HSE06 on r2SCAN geometries predicts that a Zn atom (neighbours O at 1.92, 2.08 and 2.13 Å; H at 1.63 Å; nearest metal Ga at 3.14 Å; 1.63 Å from the defect) at interstitial H (charge -1; as H on metal; nearest metals Zn at 1.6 Å, Ga at 1.9 Å, Zn at 2.7 Å, Zn at 3.0 Å and Zn at 3.6 Å) in a-InGaZnO4 (remark: such values missed their lab check; a learned potential made the glass; usually not the lowest form at this charge) has a quadrupole coupling C_Q of ⁶⁷Zn of -29.3 MHz and a field-gradient asymmetry η of 0.37.